First-principles data

Formula  Case  Method  Remark  Electron collisional ionisation rate coefficient in a Maxwellian plasma with kT_e = 2 eV [m³/s]  Electron collisional ionisation rate coefficient in a Maxwellian plasma with kT_e = 3 eV [m³/s]  Electron collisional ionisation rate coefficient in a Maxwellian plasma with kT_e = 5 eV [m³/s]  Electron collisional ionisation rate coefficient in a Maxwellian plasma with kT_e = 10 eV [m³/s]
gaseous InF(OH)  name: fluoro(hydroxo)indium  binary-encounter-Bethe (BEB) theory on Hartree-Fock orbitals with an ωB97M-V threshold  not checked against measurements  1.2e-16  9.4e-16  6.3e-15  3.6e-14
gaseous ScMe3  name: trimethylscandium  binary-encounter-Bethe (BEB) theory on Hartree-Fock orbitals with an ωB97M-V threshold  not checked against measurements; Hartree-Fock's electronic state may differ from DFT's  5.7e-16  4e-15  2.3e-14  1.1e-13
gaseous SnCl2  name: tin dichloride  binary-encounter-Bethe (BEB) theory on Hartree-Fock orbitals with an ωB97M-V threshold  not checked against measurements  2.6e-16  2.3e-15  1.6e-14  7.9e-14
gaseous GaCl2(OH2)  name: aquadichlorogallium  binary-encounter-Bethe (BEB) theory on Hartree-Fock orbitals with an ωB97M-V threshold  not checked against measurements  3.1e-16  2.4e-15  1.6e-14  8e-14